Simulation summary

We ran r2SCAN on r2SCAN+rVV10 geometries on the 5-cation-layer unsupported (110) slab of polar Pmn2_1 HfO2 (-3% biaxially strained bare slab, indexed to a 3.4 × 5.1 × 3.8 Å cell) (remark: not checked against measurements) and found that its surface energy σ (mean of both faces, relative to the equally strained crystal) is 1.21 J/m2, its E_rel (ref. bulk m-phase, P21/c, at zero strain) is 525.3 meV per cation, its energy of the corresponding bulk at the same strain with respect to unstrained monoclinic (P21/c) bulk is 193.2 meV per cation and its magnitude of the vacuum potential step across the slab is 0.00 eV.
We ran scalar-relativistic CCSD(T) on the isolated neutral Mg–Pd diatomic system (lowest state identified, spin-unrestricted SCF) (remark: unlike r2SCAN's) and found that its N_α − N_β at R = 0.45 Å is 0.00.
When the dissociative (e,2e) ionization of gas-phase SiF(OH) to OH⁺ and neutral SiF is calculated with B2GP-PLYP-D3(BJ)//ωB97X-D3(BJ) (remark: not checked against measurements), the E_th (thermochemical, 0 K) is 18.38 eV.
When an O atom (in C5H13AlO; bonded to C and Al, and to Si of the surface) of reacted AlMe2(OiPr) (turned into C5H13AlFO (with F from the slab, on Si)) on Si(100)-(2×1), with one F on each dimer atom (coverage 0.85 per nm²) is calculated with PBEsol ΔSCF on r2SCAN+rVV10 geometries (remark: its lab check passed, but had no case like this; other products may be lower), the O 1s BE (vs. E_vac of the adsorbate-free surface, one-point calibration to experiment) is 538.65 eV.
When SiF3CH3* → CH3* + SiF3* on Ir(111) is calculated with rev-vdW-DF2 (remark: not checked against measurements), the energy change of the surface reaction, each species adsorbed on its own is -0.74 eV.
We ran r2SCAN on non-polar orthorhombic (Pbcn) Hf0.5Zr0.5O2 with Lu on 12.5% of the cation sites and Nb on 12.5% of the cation sites (stress-free, one quasi-random Hf12Zr12Lu4Nb4O64 cell) (remark: not checked against measurements) and found that its shortest lattice parameter of the pseudocubic cell is 4.947 angstrom, its length of the middle pseudocubic axis is 5.232 angstrom and its longest edge of the pseudocubic cell is 5.747 angstrom.
We ran RPBE ΔSCF on r2SCAN+rVV10 geometries on a surface Ti atom (bonded to H and 8 Si, and to Si of the adsorbate; level with the adsorbate-free surface's top heavy atom) beside intact adsorbed trisilylamine on clean C54-TiSi2(001) (adsorbed at a surface density of 0.64 × 10¹⁴ per cm²) (remark: its lab check passed, but had no case like this; the thin slab distorts; the surface is metastable, as it has a lower form; at best metastable, as a reacted form is lower; a bond of the surface opens) and found that its Ti 2p3/2 CLS relative to the substrate component is 0.44 eV.
When the reaction Si-N + NH3 → Si-NH2 + H-N of one molecule with one Si-N bond in amorphous Si3N4 (at one 1.74 Å bond picked as typical, with the attacked Si bonded to 4 N, and the leaving N to 3 Si at angles of 109° and 130° to the bond) is calculated with r2SCAN on r2SCAN+rVV10 geometries (remark: barely checked against measurements; a learned potential made the glass; other bonds change too; probably about 0.2 eV too low, to judge by coupled cluster on molecules; includes the molecule's move from another atom, where it may react more easily; the attacked bond doesn't fully break; a higher saddle may lie on the way), the energy barrier relative to the most stable pre-reaction complex at the bond is 1.38 eV.
We ran DD-PBE0 on interstitial Cl in amorphous InGaZnO4 (at a site where it rests at charge -1 as a chloride ion, with Cl bonded to In at 2.65 Å, Zn at 2.75 Å, Zn at 2.75 Å, In at 2.95 Å, Fermi level at the conduction band minimum, against ½Cl2) (remark: a learned potential made the glass; not checked against measurements; one site in one model) and found that its E^f (q = -1) is -1.32 eV.
When the (P_C + V_C) complex in 4H-silicon carbide (space group P63mc) (4H polytype, charge +2, spin 1/2, on the quasi-cubic site of C and the quasi-cubic site of C, about C1 symmetry, nucleus: C with 4 Si at 1.87 to 1.90 Å, 4.96 Å from the atom with the most spin, mean of 2 alike) is calculated with HSE06, the carbon-13 contact hyperfine coupling is 23.4 MHz, the dipolar ¹³C hyperfine coupling constant T (A∥ = a_iso + 2T) is 3.35 MHz, the spin density integrated over the atom's Voronoi cell is 0.033 electrons, the s contribution to the site's PAW-sphere spin magnetisation is 0.004 electrons and the p contribution to the site's PAW-sphere spin magnetisation is 0.017 electrons.
When Al(CH3)ClF(ads) → AlClF(ads) + CH3(ads) on mixed-terminated (Al/Ir) IrAl(110) is calculated with r2SCAN+rVV10//rev-vdW-DF2 (remark: the same calculation in rev-vdW-DF2 missed its lab check; an earlier saddle may be higher), the activation barrier relative to the adsorbed reactant is 0.36 eV and the transition-state energy relative to the gas-phase reactant is -1.99 eV.
We ran r2SCAN on a free-standing 1.75 nm thick (100) film of CoSi (space group P213) (32 atomic layers, both faces Co/Si-terminated and cut 1.32 Å above the next Co/Si layer, 300 K, current along the less conductive in-plane <100> axis, by projection on atomic spheres) (remark: magnetic here, unlike the bulk, perhaps spuriously; functionals differ widely on its moments) and found that its fraction of the ballistic conductance carried by layer 7 from the top (Co) is 3.1 %, its fraction of the ballistic conductance carried by layer 8 from the top (Si) is 0.2 %, its fraction of the ballistic conductance carried by layer 9 from the top (Si) is 0.2 %, its fraction of the ballistic conductance carried by layer 10 from the top (Co) is 3.7 %, its fraction of the ballistic conductance carried by layer 11 from the top (Co) is 3.3 % and its fraction of the ballistic conductance carried by layer 12 from the top (Si) is 0.2 %.
When Cu diffusion via vacancies in titanium silicon carbide (space group P63/mmc) (replacing silicon, with a silicon-site vacancy as its partner) is calculated with RPBE on r2SCAN geometries (remark: not checked against measurements), the solute–vacancy binding enthalpy at 0 K (positive when the pair is bound) is -0.01 eV.
When an In atom (bonded to 5 O; to 6 O without the defect; 2.55 Å from the defect) at an O vacancy holding one H (charge -1; as H on metal; the missing O was bonded to 3 In and 1 Ga; nearest metals Ga at 2.3 Å, In at 2.3 Å, In at 2.4 Å, In at 2.5 Å and Zn at 3.1 Å) in amorphous In-Ga-Zn oxide (In:Ga:Zn = 1:2:1) is calculated with r2SCAN (remark: not checked against measurements; a learned potential made the glass; it may ionize in a larger cell; metals trap two of the electrons, and in HSE06 such forms are almost never as stable as charge +1; includes a lasting rearrangement of the glass; without the cell's charged background, about 0.2 eV higher per unit of positive charge; with the core hole its sign may differ), the initial-state In 1s core-level binding energy shift relative to the In average in the defect-free film is 0.00 eV and the In 1s BE shift (initial state only, same atom, defective minus pristine) is 0.04 eV.
When gaseous ZrS (name: zirconium monosulfide) is calculated with ωB97M-V//ωB97X-D3(BJ) (remark: a ground state's spin is unsure; spin-contaminated; not a one-electron transition, so may not be a spectrum's first strong band), the Zr 5s character of the vertically ionized orbital is 60 %, the Zr 4d character of the vertically ionized orbital is 36 %, the fraction of the vertically ionized orbital outside the occupied free-atom shells is 4 % and the √⟨r²⟩ of the orbital emptied upon vertical ionization is 1.8 angstrom.
When the reaction Ru(CH2CHCHCH2)(PhEt)(g) + 13/2 HCHO(g) → Ru(s) + 6 C2H2(g) + 13/2 CO(g) + 17/2 H2(g) (PhEt: ethylbenzene) is calculated with CCSD(T) with measured sublimation enthalpies, the ΔH_rxn(298 K) is 12.14 eV.
When Bi single atom + V_S(top) in free-standing 1H-TaS2 monolayer (TS for passing through the sheet) is calculated with rev-vdW-DF2, the E_def of the sheet is 5.90 eV.
When adsorption structure of CHF3 on bare, non-hydroxylated α-Al2O3(0001) (associative (non-dissociative) adsorption at 0.73 nm⁻²) is calculated with r2SCAN+rVV10, the net Bader charge of the adsorbate is -0.03 e and the change in vacuum level on adsorption is -0.07 eV.
We ran RPBE//rev-vdW-DF2 on the reaction MoCl* → Mo* + Cl* on Si-terminated tetragonal MoSi2(112) precovered with 12.1 O per nm² (1.24 nm² cell) (remark: the surface itself rearranges; the layer rearranges into a higher form than its reference, and a lower one may exist; an adsorbed atom has sunk below the surface; the layer has a lower arrangement that the search missed; the saddle has no imaginary mode on a rigid slab; may include a further rebuilding of the surface) and found that its activation barrier relative to the adsorbed reactant is 0.05 eV.
When the gas-phase reaction Si(CH2tBu)Cl3 → SiCl3 + CH2tBu is calculated with a collision-limit estimate on r2SCAN-D4//PBE0-D3(BJ) (remark: not checked against measurements), the log10(k∞,max/s⁻¹) at 200 °C is -17.3, the log10(k∞,max/s⁻¹) at 300 °C is -10.7 and the log10(k∞,max/s⁻¹) at 400 °C is -6.0.
We ran ωB97M-V//ωB97X-D3(BJ) on gaseous TaCl(NMe2) (name: chloro(dimethylamido)tantalum) (remark: a ground state's spin is unsure; spin-contaminated) and found that its energy change on structural relaxation of the cation after vertical ionization is -0.17 eV and its E(anion//anion) − E(anion//neutral) is -0.12 eV.
When InP (F-43m) with Si on 3.12% of the In sites (6.1×10²⁰ cm⁻³) (periodic array of neutral dopants, at the undoped r2SCAN+rVV10 lattice, no spin-orbit coupling) is calculated with r2SCAN (remark: the same calculation in HSE06 missed its lab check), the absorption-edge blueshift of the pristine host in the rigid-band approximation (RBA) at equivalent electron doping is 0.995 eV, the rigid-band electron optical effective mass of the undoped host at equal carrier density is 0.271 m₀ and the ħω_p (unscreened, undoped host in the RBA, equal electron density) is 1.77 eV.
When O_i in Al2Lu (space group Fd-3m) is calculated with PBEsol + defect scattering theory (remark: not checked against measurements), the Δρ_0/c in the dilute limit is 24.5 μΩ cm per at.%.
We ran r2SCAN on layered hexagonal (held flat) GaN with Sc on 25% of the cation sites (clamped to the wurtzite phase's (0001) plane at -2% biaxial strain, one quasi-random Ga36Sc12N48 cell) (remark: not checked against measurements) and found that its lattice parameter a is 3.208 angstrom and its c-axis lattice parameter is 5.236 angstrom.
We ran scalar-relativistic Hartree-Fock on the isolated neutral Se–W diatomic system (state: lowest found, energy reference: free atoms) (remark: not checked against measurements; lacks spin-orbit coupling, which matters here) and found that its interatomic potential at 1.6 Å is 14.14 eV, its interatomic potential at 1.8 Å is 4.295 eV, its interatomic potential at 2 Å is 0.180 eV and its interatomic potential at 2.2 Å is -1.213 eV.
When Li (space group Im-3m) is calculated with RPBE (remark: not checked against measurements), the squared free-carrier (Drude) plasma energy is 44.3 eV².
We ran scalar-relativistic r2SCAN on the isolated neutral Te–W diatomic system (lowest-energy state found, zero impact parameter, as a function of c.m. collision energy) (remark: not checked against measurements; lacks spin-orbit coupling, which matters here) and found that its minimum interatomic separation R_min in a collision at 1 eV is 1.983 angstrom, its minimum interatomic separation R_min in a collision at 3 eV is 1.910 angstrom, its minimum interatomic separation R_min in a collision at 10 eV is 1.755 angstrom, its minimum interatomic separation R_min in a collision at 30 eV is 1.548 angstrom and its minimum interatomic separation R_min in a collision at 100 eV is 1.260 angstrom.
When the dissociative attachment process e + SnOI2 → O⁻ + SnI2 in the gas phase is calculated with PBE0-D3(BJ)//ωB97X-D3(BJ) (remark: not checked against measurements), the E_th (thermochemical, 0 K) is 1.06 eV.
We ran LDA on lutetium-doped wurtzite GaN (16.7% of cation sites) ((0001) growth plane, +2% biaxial strain, disorder represented by a single quasi-random Ga40Lu8N48 supercell) (remark: the same calculation in r2SCAN+rVV10 missed its lab check) and found that its high-frequency dielectric constant perpendicular to the c axis is 6.12 and its electronic dielectric constant along [0001] is 6.20.
When electron-impact ion-pair formation from gas-phase AlHI giving AlI⁺ and H⁻ is calculated with ωB97M-V//ωB97X-D3(BJ) (remark: not checked against measurements), the E_th (thermochemical, 0 K) is 9.42 eV.
We ran B3LYP-D4/C-PCM with no outer waters on aqueous [Ti(H2NSO3)(OH)3(H2O)2] (distorted octahedral, singlet, ligand bound by 1 amide N; ligand, in any protonation state: sulfamate) and found that its O–H distance for the bond involving the most positive hydrogen atom is 0.971 angstrom, its ZPE correction is 344.9 kJ mol⁻¹ and its coordination number of the Ti center is 6.
When the isolated neutral Mn–Xe diatomic system (lowest-energy state found, zero impact parameter, as a function of c.m. collision energy) is calculated with scalar-relativistic MP2 (remark: not checked against measurements), the minimum interatomic separation R_min in a collision at 1000 eV is 0.621 angstrom.